* AlP (F-43m, #216), interstitial zinc at the 30° Shockley partial with an aluminum core, Burgers vector 1/6⟨112⟩, line along ⟨110⟩, glide plane (111), core structure: glide set, with its core atoms paired along the line, one defect per 15.5 Å of line: DFT (r2SCAN) nearest-neighbour distance of Zn in the bulk, charge state +2 2.39 Å, net charge on the zinc atom from Löwdin population analysis, for the bulk defect with total charge +2 1.43 e